Computed values

With r²SCAN+rVV10, we obtain for Rb4P21I (space group Cmcm, orthorhombic) a distance to the next valence band of 0.00 eV.
With r²SCAN+rVV10, we obtain for SnZnK2Te4 (space group I-42m, tetragonal) a distance to the next valence band of 0.05 eV.